{"formula": "MgCdHg2Te4", "sg": "R3m", "case": "point defect Al_Cd, 1/4 substitution", "xc": "DFT (r2SCAN)", "calculated max. energy gap near EF [eV]": 0.243, "calculated occupied-unoccupied gap [eV]": 0.000}
{"formula": "U2Pt2In", "sg": "P4/mbm", "xc": "PBEsol+D3(BJ)-ATM", "remark": "not the ground state", "density of states within about 0.2 eV of the Fermi energy [states/eV per atom]": 2.497, "spin polarization ratio near the Fermi energy [%]": 67.64, "largest local magnetic moment (spin contribution) [μ_B]": 1.412}
{"formula": "Mn2GeSe4", "sg": "I-42m", "case": "(101) surface, 5.1 Å film", "xc": "DFT-LDA", "remark": "not the ground state", "largest local magnetic moment (spin contribution) [μ_B]": 4.135}
{"formula": "Zr7TaC4N4", "sg": "Pm", "xc": "r2SCAN+SOC", "density of states within about 0.4 eV of the Fermi energy [states/eV per atom]": 0.293}